Calculated properties

Task: estimate the r²SCAN+rVV10 result for a 6-atom Nb cluster on Ru(0001), with a full layer of H in fcc hollows (lowest heaped or upright form).
Answer: d_min(Nb-Nb) in the cluster 2.54 Å, d_min(H_surf) 1.82 Å, total Bader charge of the cluster 2.97 e, μ_spin(cluster), Hirshfeld 0.0 μ_B and metal–support adhesion energy of the whole cluster, with the free cluster held in its adsorbed shape (positive if bound) 14.56 eV